formula, space group, system, functional, remark, result
orthorhombic P2S8, No. 20, -, r2SCAN+D4, -, ρ_calc 2.07 g/cm3; decomposition energy (negative if stable) 95 meV/atom
tavorite LiFe(SO4)F, P-1, -, r2SCAN+U, -, calculated VBM–CBM gap 3.4 eV
hexagonal NdCrGe3, No. 194, -, PBE, 4f moments left out, max. atomic moment 1.54 μB; magnetization 0.17 T; magnitude of the spin polarization at the Fermi level 46 %; min(E_non-FM) − EFM 14 meV per magnetic atom
tetragonal CsAgF5, No. 129, -, r2SCAN, -, max. atomic moment 0.11 μB; magnetization 0.00 T; min(E_non-FM) − EFM -5 meV per magnetic atom
cubic RbPaSe3, No. 221, -, r2SCAN+rVV10, -, ρ_calc 5.60 g/cm3; decomposition energy (negative if stable) -21 meV/atom; cohesive energy per atom 4.71 eV atom⁻¹
monoclinic Ac3Pt4Ge4, No. 12, -, r2SCAN, -, ρ_calc 11.61 g/cm3; decomposition energy (negative if stable) 28 meV/atom; cohesive energy per atom 5.50 eV atom⁻¹; N(EF) 0.56 per eV per atom
KNiSbO4, Cm, -, r2SCAN, -, E_f -1.6 eV atom⁻¹
monoclinic Sc2Cm4O9, No. 12, -, r2SCAN, -, E_f -3.6 eV atom⁻¹
SBr2, I-42d, -, rev-vdW-DF2, -, volume 30 Å3/atom
NaCaLa2Sb3, Cc, -, HSE06, -, calculated VBM–CBM gap 0.6 eV
orthorhombic K2CoO3, No. 63, -, r2SCAN, -, E_f -1.5 eV atom⁻¹
monoclinic Eu2SiO4 (europium orthosilicate), No. 12, "gap: HSE06, wavelength: 589, thickness: 500", "an independent-particle absorption spectrum (r2SCAN, shifted to HSE06's gap)", -, calculated blueshift of the optical absorption onset from the electronic band gap 0.12 eV; polarization-dependent absorption edge shift 0.15 eV; α at λ = 589 nm 0.00 per μm; maximum theoretical power conversion efficiency (PCE) of a solar absorber layer 500 nm thick 15.3 %
orthorhombic Ca2Lu2S5, No. 38, -, HSE06, -, calculated Eg^dir 1.42 eV
trigonal Cs3V2Cl9, No. 164, -, r2SCAN+rVV10, -, max. atomic moment 1.69 μB; magnetization 0.00 T; min(E_non-FM) − EFM -4 meV per magnetic atom
orthorhombic CaAcV2O6, No. 44, -, r2SCAN, -, E_f -3.2 eV atom⁻¹
CuCd2AlSe4, I-42m, -, r2SCANh, -, net magnetization 0.0 μB per atom
OsSi3P3H, Cmc21, -, "an optimally tuned hybrid (PBE-based, with a spin-orbit correction)", -, calculated band gap indirectness (E_dir − Eg) from the optimally tuned hybrid 0.25 eV
NiMn2F6, P-421m, -, PBEsol, -, max. atomic moment 4.10 μB; magnetization 0.00 T; min(E_non-FM) − EFM -65 meV per magnetic atom
BeFeN2, Pna21, -, HSE06, -, calculated VBM–CBM gap 0.0 eV
orthorhombic WIrB, No. 62, -, PBE, -, net magnetization 0.0 μB per atom
tetragonal HfGaAl, No. 141, -, r2SCAN, -, volume 17 Å3/atom
tetragonal Ba3SrNb2Mo2O12, No. 122, -, r2SCAN, -, net magnetization 0.0 μB per atom
SrCaF4, P-6, -, r2SCAN, -, calculated VBM–CBM gap 7.7 eV
tetragonal La2Mn3FeSi4, No. 115, -, r2SCAN, -, net magnetization 0.3 μB per atom
orthorhombic Ag2CuO2, No. 71, -, HSE06, -, net magnetization 0.0 μB per atom
orthorhombic Cs3NiO3, No. 38, -, r2SCAN, -, ρ_calc 4.82 g/cm3; decomposition energy (negative if stable) 31 meV/atom; cohesive energy per atom 3.43 eV atom⁻¹
hexagonal SrZnOS (strontium zinc oxysulfide), No. 186, -, HSE06, -, calculated VBM–CBM gap 3.9 eV
monoclinic Li2ZnTiO4, No. 4, -, PBEsol, -, volume 11 Å3/atom
BiAuSe2, R-3m, -, r2SCAN+rVV10, -, ρ_calc 9.82 g/cm3; decomposition energy (negative if stable) 154 meV/atom; cohesive energy per atom 3.08 eV atom⁻¹; N(EF) 0.22 per eV per atom
Pd6Al2Si, P-62m, -, r2SCAN, -, ρ_calc 9.23 g/cm3; decomposition energy (negative if stable) 18 meV/atom; cohesive energy per atom 4.81 eV atom⁻¹; N(EF) 0.34 per eV per atom
BeUN2, Cmcm, -, r2SCAN, -, calculated VBM–CBM gap 0.0 eV
orthorhombic NaOsB2O6, No. 31, -, "a learned potential, on a structure that the potential relaxed and DFT didn't", -, "volume after relaxation with a machine-learning interatomic potential instead of DFT 12.11 Å3/atom; MLIP formation energy (MLIP-relaxed structure, no DFT relaxation) -1.965 eV atom⁻¹; ML-potential decomposition energy (negative if stable, structure relaxed by the potential and not by DFT) 96 meV/atom"